Computed values

| formula | space group | system | functional | remark | lowest resonant phonon-scattering frequency (sharp or broad, from the scattering phase shifts) [THz] |
|---|---|---|---|---|---|
| corundum-type gallium oxide | - | substitutional B on the Ga site (B_Ga), neutral, B relaxed off the site | r2SCAN + T-matrix | not checked against measurements; the change in the bonds probably reaches beyond the atoms calculated | 3.4 |
| rutile tin dioxide | P4_2/mnm, #136 | substitutional P on the Sn site (P_Sn), charge +1 | r2SCAN + T-matrix | not checked against measurements; the defect's scattering is probably a little low; a charged defect's resonance can depend on the cell's size | 4.6 |
| cubic diamond (carbon) | - | substitutional Y atom (Y_C), charge -1 | PBEsol (partly with r2SCAN force constants) + T-matrix | not checked against measurements; from a small supercell, whose images affect the defect strongly | 3.5 |
| rocksalt magnesium oxide | - | C in an interstitial position (C_i), charge +4 | HSE06 (partly with r2SCAN force constants) + T-matrix | not checked against measurements; the defect's scattering is probably a little low; a charged defect's resonance can depend on the cell's size | 4.4 |
| zincblende gallium arsenide | - | substitutional Sb on the Ga site (Sb_Ga), neutral | HSE06 (partly with r2SCAN force constants) + T-matrix | not checked against measurements; rough, as its electronic state depends on the k-points; the force constants are rough | 0.90 |
| wurtzite gallium nitride | P6_3mc, #186 | Zn in an interstitial position (Zn_i), charge +2 | HSE06 (partly with r2SCAN force constants) + T-matrix | not checked against measurements; the defect's scattering is probably a little low; a charged defect's resonance can depend on the cell's size | 3.2 |
| cubic indium oxide | - | substitutional Sn on the In site (Sn_In), S6-symmetric In site, charge +1 | r2SCAN + T-matrix | not checked against measurements; the defect's scattering is probably a little low; a charged defect's resonance can depend on the cell's size | 3.7 |
| zincblende silicon carbide | - | substitutional K on the Si site (K_Si), charge +1, 2 unpaired electrons | r2SCAN + T-matrix | not checked against measurements; the defect's scattering is probably a little low; a charged defect's resonance can depend on the cell's size; leaves out scattering by the defect's spin or reorientation | 4.7 |
| w-aluminum nitride | - | substitutional Ge on the Al site (Ge_Al), charge +1 | r2SCAN + T-matrix | not checked against measurements; the defect's scattering is probably a little low; a charged defect's resonance can depend on the cell's size | 6.7 |
| corundum (alumina) | - | Cu in an interstitial position (Cu_i), charge +1 | HSE06 (partly with r2SCAN force constants) + T-matrix | not checked against measurements; the defect's scattering is probably a little low; a charged defect's resonance can depend on the cell's size | 2.3 |
| boron nitride | F-43m, #216 | substitutional La on the B site (La_B), charge +2 | PBEsol (partly with r2SCAN force constants) + T-matrix | not checked against measurements; the defect's scattering is probably a little low; a charged defect's resonance can depend on the cell's size; from a small supercell, whose images affect the defect strongly | 4.7 |
| zinc-blende AlAs | F-43m | interstitial F, charge -1 | r2SCAN + T-matrix | not checked against measurements; the defect's scattering is probably a little low; a charged defect's resonance can depend on the cell's size | 2.3 |